DFT results

| Compound | Space group | Case | Theory | Remark | Result | experimental value |
|---|---|---|---|---|---|---|
| Ni<sub>2</sub>Mo<sub>3</sub>Nb<sub>4</sub> | #164 | uniaxially strained by -2.25% along [1-100] | optB86b-vdW | - | density of states within about 0.2 eV of the Fermi level 1.095 states/eV per atom | - |
| PtMoS4 | C2/m | - | rev-vdW-DF2 | - | density of states within about 0.2 eV of the Fermi level 0.530 states/eV per atom; shear modulus (Hill average) 32.30 GPa; Young's modulus (Hill average) 80.77 GPa; Poisson's ratio (Hill average) 0.250 | - |
| silver gallium disulfide | #166 | - | DFT-PBEsol | - | density of states within about 0.2 eV of the Fermi level 0.158 states/eV per atom; mean Fermi velocity 3.826 10⁵ m/s | - |
| ZnFeMnMo | #216 | with the lattice vectors of MoMnFeAl | r2SCAN+SOC | doubtful | density of states within about 0.2 eV of the Fermi level 0.461 states/eV per atom; largest spin moment on one atom 3.161 μB; largest orbital moment on one atom, in size 0.051 μB | - |
| hafnium(III) nitride | #194 | relaxed from P63/mmc | DFT (r2SCAN) | - | density of states within about 0.2 eV of the Fermi level 0.252 states/eV per atom; shear modulus (Hill average) 167.2 GPa; Young's modulus (Hill average) 417.6 GPa; elastic constant C11 548.2 GPa; elastic constant C12 155.7 GPa; elastic constant C13 125.6 GPa | HfN (NaCl type, Fm-3m): Young's modulus 464 GPa; HfN (cubic, Fm-3m): shear modulus 202 GPa |
| Ta<sub>2</sub>VSe<sub>4</sub> | #12 | - | DFT-PBEsol | - | density of states within about 0.2 eV of the Fermi level 0.470 states/eV per atom; spin polarisation near the Fermi level 23.69 %; largest spin moment on one atom 1.914 μB | - |
| Ag<sub>2</sub>Au<sub>7</sub> | #162 | - | DFT (r2SCAN) | - | density of states within about 0.2 eV of the Fermi level 0.241 states/eV per atom | - |
| Al<sub>3</sub>Ni<sub>4</sub>MgCa<sub>2</sub> | #115 | uniaxially strained by +0.8% along [001] | WC | doubtful | density of states within about 0.2 eV of the Fermi level 0.592 states/eV per atom | - |
| WTaSe4 | Cmm2 | - | hybrid DFT (HSE06) | - | density of states within about 0.2 eV of the Fermi level 0.310 states/eV per atom | - |
| Hf<sub>3</sub>Te<sub>2</sub> | #139 | uniaxially strained by +0.75% along [100] | DFT (LDA) | - | density of states within about 0.2 eV of the Fermi level 0.486 states/eV per atom | - |
| Sn<sub>3</sub>S<sub>4</sub>Te<sub>2</sub> | #156 | with the lattice vectors of Zr<sub>3</sub>S<sub>4</sub>Te<sub>2</sub> | HSE06+D3(BJ) | - | density of states within about 0.2 eV of the Fermi level 0.165 states/eV per atom | - |
| Pd5ZnBi | P4/mmm | - | MS0 | - | density of states within about 0.2 eV of the Fermi level 0.542 states/eV per atom | - |
| ZrSnS<sub>2</sub>Se<sub>2</sub> | #12 | - | DFT (LDA) | - | density of states within about 0.2 eV of the Fermi level 0.222 states/eV per atom | - |
| Sn<sub>2</sub>Mg<sub>2</sub>CsAs<sub>3</sub> | #47 | - | TASK | - | density of states within about 0.2 eV of the Fermi level 0.138 states/eV per atom | - |
| Au<sub>4</sub>CoRu<sub>4</sub> | #139 | (100)-plane biaxial strain: -1.2% | hybrid DFT (HSE06) | - | density of states within about 0.2 eV of the Fermi level 0.486 states/eV per atom; spin polarisation near the Fermi level 9.66 %; largest spin moment on one atom 2.528 μB | - |
| FePt3Ni4 | Immm | - | vdW-DF2 | - | density of states within about 0.2 eV of the Fermi level 1.081 states/eV per atom; spin polarisation near the Fermi level -63.65 %; largest spin moment on one atom 3.111 μB | - |
| Cu<sub>5</sub>NiPt<sub>2</sub> | #12 | - | DFT-PBEsol | - | density of states within about 0.2 eV of the Fermi level 0.521 states/eV per atom | - |
| Al<sub>4</sub>CuCo<sub>2</sub>Ru | #139 | (001)-plane biaxial strain: -1.5% | MS-PBEl | - | density of states within about 0.2 eV of the Fermi level 0.257 states/eV per atom | - |
| SnGeCSi5 | P222 | -1.5% uniaxial strain along [001] | SCAN | - | density of states within about 0.2 eV of the Fermi level 0.094 states/eV per atom | - |
| PbSiGe<sub>2</sub> | #38 | uniaxially strained by -1.6% along [100] | DFT-PBEsol | - | density of states within about 0.2 eV of the Fermi level 0.104 states/eV per atom; energy relative to the unstrained cell 1.883 meV/atom; uniaxial stress, positive in tension -1.223 GPa | - |
| HgSbAs | #156 | - | PBEsol+D3(BJ) | - | density of states within about 0.2 eV of the Fermi level 0.301 states/eV per atom | - |
| Fe<sub>3</sub>CrV<sub>4</sub> | #123 | - | DFT-PBEsol | - | density of states within about 0.2 eV of the Fermi level 1.084 states/eV per atom; spin polarisation near the Fermi level 50.25 %; largest spin moment on one atom 0.874 μB | - |
| Pb<sub>3</sub>BeTe<sub>3</sub>S | #160 | with the lattice vectors of BeHg<sub>3</sub>Te<sub>3</sub>S | DFT-PBEsol | - | density of states within about 0.2 eV of the Fermi level 0.393 states/eV per atom | - |
| Pt4CuZn3 | I4/mmm | +3% biaxial strain in the (110) plane | DFT-PBEsol | - | density of states within about 0.2 eV of the Fermi level 0.293 states/eV per atom; energy relative to the unstrained cell 24.60 meV/atom; mean in-plane stress, positive in tension 9.253 GPa | - |